Computed values

## free-standing monolayer 2H-WTe2
r2SCAN+rVV10 with spin–orbit coupling results
remark: such values missed their lab check
EV relative to E_vac: -4.59 eV

## Y/Nb co-doped tetragonal ZrO2 (P42/nmc) with 6.25% Y and 6.25% Nb on the cation sites, zero stress, one Zr28Y2Nb2O64 special quasirandom structure (SQS)
r2SCAN+rVV10 results
mass density: 6.058 g/cm3
effective infrared-active mode frequency: 221 cm^-1

## Ge(100)-(2×1), with one H on each dimer atom, etch step (*Ge)GeF3 + HF(g) + H2O(g) → *GeH + GeF4(g) + H2O(g) (HF breaking the last Ge-Ge back bond, with H2O as the proton's relay; once the site has reacted with 2 HF), 1.28 nm² cell
r2SCAN+rVV10 results
remark: its k-points omit Γ, so the gap may be too wide; may include the relief of strain in an etched pit
E_HOMO of the reacted slab (E_vac = 0, any gas product removed): -4.94 eV
vacuum-aligned lowest unoccupied level of the product slab, free of gaseous products: -3.44 eV

## gas-phase dissociative ionization e⁻ + AgCl(PMe3) → Ag(PMe3) + Cl⁺ + 2 e⁻
r2SCAN-D4//ωB97X-D3(BJ) results
remark: not checked against measurements
Eth (thermochemical, 0 K): 17.61 eV

## TaC (space group #225), F randomly substituted for C, 2.9 defects per 100 lattice sites, i.e. 6% of the C sublattice
PBEsol results
rms displacement u_rms of atoms from their lattice sites: 0.10 angstrom
largest principal strain against the perfect crystal at equal volume (in any cell, uncertain by up to 2 points): 0.2 %

## Mo(110) with a terrace F coverage of 0.9 nm⁻², etch step *MoF2 + *F → MoF3(g) (the Mo is an adatom, and takes F from the terrace), 1.12 nm² supercell
r2SCAN+rVV10 results
Bader charge of the reacting F atom at the transition state: -0.73 e

## adlayer of atomic Si on Si-terminated hexagonal MoSi2(10-11), supercell area of 1.07 nm²
rev-vdW-DF2 results
remark: lies above a mixture of thinner and denser layers in rev-vdW-DF2
electron work function at a surface coverage of 13.1 nm⁻²: 4.64 eV
Bader net charge per adsorbed species (mean) at 13.1/nm²: 0.04 e

## the aqueous cleavage of the Ge-Ge bond of Ge(GeH3)3-GeH3 (a cluster model of germanium) by HF2⁻, 3 further explicit waters, etchant at 1 mol/L, direct path with no adduct
ωB97M-V/SMD//B3LYP-D4 results
remark: this method missed its lab check
Gibbs energy change ΔG for forming the prereaction complex from the separated reactants at 25 °C: 29.0 kJ/mol
ΔG of the intermediate vs. separated reactants (bond broken, new group bound to the center, 25 °C): 153.7 kJ/mol
ΔG(TS2, 2 H transfers) vs. separated reactants at 25 °C: 169.6 kJ/mol
Gibbs free energy of the product complex relative to the separated reactants at 25 °C: 40.9 kJ/mol

## interstitial oxygen in amorphous indium gallium zinc oxide (In:Ga:Zn = 4:1:1), at a site where it rests at charge 0 as a peroxide ion, with O bonded to Ga at 1.89 Å, In at 2.26 Å, and O bonded to Zn at 1.98 Å, In at 2.21 Å, Ga at 2.21 Å, Fermi level at the conduction band minimum, against ½O2
HSE06 results
remark: a learned potential made the glass; not checked against measurements, and a related check on crystals missed; a single hole may be bound too weakly; one site in one model; includes a lasting rearrangement of the glass
defect formation energy, q = -1: 0.08 eV

## dissociation of adsorbed Al(CH3)2BrCl into adsorbed Al(CH3)BrCl and CH3 on the Al-terminated Al3Ti(110) surface
RPBE//rev-vdW-DF2 results
remark: this method puts whole depositions too far uphill
reaction energy relative to isolated adsorbed species, without coadsorbate interactions: -0.19 eV

## 3C polytype of SiC (F-43m) with tin substituting for 3.7% of the silicon at a dopant density of 1.8×10²¹ cm⁻³, regularly spaced neutral dopants, constrained to the pristine r2SCAN cell, no SO coupling
r2SCAN results
remark: not checked against measurements
impurity scattering potential for electrons (rms matrix element times cell volume) at q = 0.96 Å⁻¹ and 0.89 eV from the conduction band edge: 3 eV Å³

## product complex of the gas-phase reaction WF6 + Si(OH)(NH2)3 → W(OSi(NH2)3)F5 + HF, singlet; second reactant: a molecular model of a silanol on nitride; surface modeled: silicon nitride
ωB97M-V//ωB97X-D3(BJ) results
remark: not checked against measurements
relative enthalpy ΔH at 298 K (isolated reactants taken as zero): -67.7 kJ/mol